Crystal; Space group; Functional; Result
orthorhombic GaMg₂PN₄; Pmn2₁; M05; theoretical electronic band gap 5.26 eV
tetragonal ordered Mg₀.₅Hg₁.₅La; P4/mmm; r2SCAN; "calculated density 9.599 g/cm3; average nearest-neighbor distance 3.199 angstrom; length of lattice vector a 3.582 angstrom; lattice parameter c 12.19 angstrom; average nearest-neighbor distance at the 8-coordinate Mg site 3.039 angstrom"